{"formula": "Hg2Mg5Se7", "sg": "R3m, rhombohedral", "xc": "PBEsol+D3", "electron effective mass m* [m_0]": 0.10}
{"formula": "Al2Ba2O5", "sg": "P4/mmm, tetragonal", "xc": "DFT-PBEsol", "electron effective mass m* [m_0]": 0.65}
{"formula": "MoSe4Te2W2", "sg": "P3m1, trigonal", "case": "+1.5% biaxial strain in the (0001) plane, other dimensions held", "xc": "rev-vdW-DF2", "electron effective mass m* [m_0]": 0.46}
{"formula": "orthorhombic O3SrZr", "sg": "Pnma, orthorhombic", "case": "+1% biaxial strain in the (100) plane", "xc": "DFT-PBEsol", "electron effective mass m* [m_0]": 0.67}
{"formula": "C16H11BrO", "sg": "P21/c", "case": "at 2 GPa", "xc": "r2SCAN+D3(BJ)", "remark": "doubtful", "electron effective mass m* [m_0]": 5.93}
{"formula": "C26H26F2N2S3", "sg": "P-1, triclinic", "xc": "rVV10", "electron effective mass m* [m_0]": 3.23}
{"formula": "C10H8N2S2", "sg": "P21/c, monoclinic", "case": "at 1 GPa", "xc": "r2SCAN+D3(BJ)-ATM", "electron effective mass m* [m_0]": 1.42}
{"formula": "O11Sc2Si4", "sg": "P-1, triclinic", "case": "+1.6% uniaxial strain along [100], other dimensions held", "xc": "r2SCAN+rVV10", "electron effective mass m* [m_0]": 1.29}